First-principles data

crystal & space group & method & remark & result \\
\hline
cubic HfPdRuGa & #216 & RPA@PBEsol & doubtful: it includes the strain energy of another functional's geometry & E$_{form}$ -0.66 eV atom⁻¹ \\
tetragonal Ti$_3$Co$_4$ & #139 & r²SCAN & - & magnetization M 0.73 μB/atom \\